DFT results

Task: estimate the HSE03 result for HfPdSi (Pnma) (-3% biaxial strain in the (001) plane).
Answer: computed band gap 0.00 eV

Task: estimate the PBE+U result for Fe2SrNaF7 (Imma).
Answer: formation energy -3.12 eV/atom